ordered Sn0.25Ge0.75I2 (space group R-3m), 2D sheet, 3 ML | rVV10 | electron affinity (EA): 4.10 eV
CaCl2 (calcium chloride) (space group R-3m) | rev-vdW-DF2 | lattice parameter along the a axis: 4.103 angstrom | unit-cell parameter c: 16.88 angstrom | volumetric mass density: 2.246 g cm⁻³ | avg. NN distance rNN: 2.746 angstrom | mean spacing of neighbouring layers: 5.628 angstrom; vs experimental value: CaCl2 (hydrophilite, Pnnm): density 2.15 g/cm³
TaVC2 (space group P4/mmm) | PBEsol (remark: doubtful: it includes the strain energy of another functional's geometry) | heat of formation: -0.54 eV/atom
Al5Rh2 (space group P63/mmc) | SCAN | average DOS within approximately ±0.4 eV of the Fermi level: 0.164 states/eV per atom
In2NSb (space group R3m), (11-20) surface, 3.9 Å film | PBEsol | avg. NN distance rNN: 2.254 angstrom | film thickness (nucleus to nucleus): 3.294 angstrom | minimum atomic pair distance r_min: 2.071 angstrom
ordered Si0.5Ge2.5N4 (space group Pm), carbon on the nitrogen site (site 1 of 8), 1 out of 16 | MACE-MPA-0+D3(BJ) (machine-learned potential) | substitution energy: 2.68 eV
GeSi4 (space group Cm), neutral Si vacancy (site 7 of 8), 30-atom cell | BLYP (remark: doubtful) | net magnetic moment of the simulation cell (spin only): 0.471 μ_B | max. atomic spin moment ms: 0.102 μ_B
monoclinic copper(II) fluoride (space group P21/c), (001) slab, 7.0 Å slab | RPBE | average DOS within approximately ±0.2 eV of the Fermi level: 0.703 states/eV per atom